Calculated properties

At the r²SCAN+rVV10 level, the etch step (*O)2SiF2 + HCl(g) + H2O(g) → (*O)SiClF2 + *OH + H2O(g) (HCl breaking the Si-O back bond, with H2O as the proton's relay) on OH-terminated α-quartz SiO2(0001) (geminal silanols, 9.7 OH/nm²) (in-plane cell area of 1.44 nm²) (remark: this method missed its lab check on barriers; a higher saddle may lie on the way; the saddle covers only a later part of the step) shows a transition-state energy relative to the separated reactants of 0.45 eV.

According to HSE06 on r²SCAN geometries, an O atom (bonded to 1 In and 2 Ga; 3.46 Å from the defect) at an O vacancy (charge 0; the missing O was bonded to 2 In and 1 Ga; nearest metals In at 1.9 Å, In at 2.0 Å, Ga at 2.9 Å, Zn at 3.9 Å and Zn at 4.0 Å) in low-density non-crystalline InGaZnO4 (mass density 5.53 g/cm³) (remark: such values missed their lab check; a learned potential made the glass) has a ¹⁷O C_Q of 4.43 MHz.